{"formula": "MgCd3SeTe3", "sg": "P3m1", "xc": "SevenNet-0 (machine-learned potential)", "elastic stiffness coefficient c44 [GPa]": 9.53, "νH": 0.372, "longitudinal wave speed cL in a polycrystal [km/s]": 3.172, "polycrystalline transverse sound velocity [km/s]": 1.431, "Debye temperature ΘD from the average sound velocity [K]": 147.9}
{"formula": "LaBaS2F", "sg": "#129", "xc": "PET-MAD-S 1.6 (machine-learned potential)", "elastic stiffness coefficient c44 [GPa]": 12.95, "νH": 0.323}